Calculated properties

With MACE-MPA-0 (machine-learned potential), we obtain for cubic PuGe3 [Pm-3m] (remark: not the ground state) a V/N of 20 Å³ per atom.
With HSE06@PBE, we obtain for CdZnS2 [P-4m2] (+1.6% biaxial strain in the (110) plane) a calculated direct gap Eg,dir of 2.377 eV.
With DFT (PBEsol), we obtain for orthorhombic Na2MgI4 [Cmmm] a lowest zone-center optical phonon frequency (negative if imaginary) of 44.99 cm⁻¹.
With HSE06 hybrid DFT, we obtain for cubic Hf4GaO8 [F-43m] ((001)-plane biaxial strain: -0.5%) a calculated band gap Eg of 0.0 eV.
Calculations on AgIn [P4mm] (started as Cmm2) with r2SCAN meta-GGA yield an electronic DOS in a window of about ±0.2 eV centered on the Fermi energy of 0.377 states/eV per atom and an energy difference ΔE with respect to the P4mm phase of -0.960 meV per atom.
Calculations on Ca3V2O7 [I4/mmm] with DFT (PBEsol) yield a V/N of 11 Å³ per atom.
With rev-vdW-DF2, we obtain for orthorhombic NbIrSi [Pnma] (remark: doubtful: it includes the strain energy of another functional's geometry) a formation energy of -0.8 eV per atom.
With DFT (PBEsol), we obtain for tetragonal FePt6Ag [I4/mmm] a ρ of 18.73 g/cm3, a mean distance to the closest neighbouring atom of 2.754 Å, a unit cell dimension a of 5.514 Å, a unit cell dimension c of 7.782 Å and a ⟨dNN⟩ (Ag site, 12-fold coordination) of 2.755 Å.